Computed values

[Pb(C2H5O7P2)(H2O)3]⁻(aq), roughly square pyramidal, singlet, ligand bound by 2 phosphoryl O, protonated at alcohol O and phosphoryl O; ligand, in any protonation state: 1-hydroxyethane-1,1-diphosphonate
functional: ωB97M-V/SMD//B3LYP-D4 with no outer waters
lowest lead–phosphoryl O Wiberg bond order: 0.34
highest Wiberg bond order from Pb to the ligand's phosphoryl O: 0.37
lowest Pb–O(H2O) WBI: 0.12
highest Wiberg bond index (WBI) between Pb and a coordinated water molecule: 0.20